First-principles data

We ran PBEsol ΔSCF on r2SCAN+rVV10 geometries on a C atom (bonded to 3 H and C; one of 4 alike) of intact adsorbed Zr(NEtMe)4 on pristine Mo(110) (at a coverage of 0.65/nm²) (remark: not checked against measurements; a charge-transfer final state, so the main line may lie higher) and found that its core-level C 1s binding-energy shift (relative to C bonded to 3 H and C in gaseous Zr(NEtMe)4, after adding the adsorbate-free surface's work function) is 0.01 eV. When a C atom (in C4H10AlO; bonded to H, O and 2 C) of the adsorbed product of the step O-H* + AlMe2(OiPr) → O-AlMe(OiPr)* + CH4 on chlorinated α-Al2O3(0001), with 5.1 terminal Cl and 5.1 bridging OH per nm² (coverage 0.73 per nm²) is calculated with PBEsol ΔSCF on r2SCAN+rVV10 geometries (remark: not checked against measurements; the product may have lower forms), the C 1s CLS (zero at C attached to H, O and 2 C in gas-phase Me2AlOiPr) is 0.92 eV.